the reaction CO* → C* + O* on Si-terminated NiSi2(111)
functional: harmonic transition-state theory on r2SCAN+rVV10//rev-vdW-DF2
remark: the same calculation in rev-vdW-DF2 missed its lab check on barriers
log10 of the forward rate constant in s⁻¹ (200 °C): -6.4
log10 of the forward rate constant in s⁻¹ (300 °C): -3.2
log10 of the forward rate constant in s⁻¹ (400 °C): -1.0
log10 of the backward rate constant in s⁻¹ (300 °C, per site at unit coverages): 5.4
log10 of the reaction probability per collision from the gas (300 °C): -16.3

amorphous InGaZnO$_4$, O atom (bonded to 2 In and 2 Zn; 3.84 Å from the defect) at an O vacancy holding one H (charge +1; as H on metal; the missing O was bonded to 1 In, 1 Ga and 2 Zn; nearest metals Ga at 1.9 Å, In at 2.3 Å, Zn at 2.6 Å, Zn at 3.1 Å and In at 3.6 Å)
functional: r2SCAN
remark: not checked against measurements; a learned potential made the glass; includes a lasting rearrangement of the glass; without the cell's charged background, about 0.2 eV higher per unit of positive charge; with the core hole its sign may differ
initial-state O 1s binding-energy shift (relative to its element's mean in the defect-free film): 0.11 eV
initial-state O 1s binding-energy shift (relative to the same atom without the defect): -0.10 eV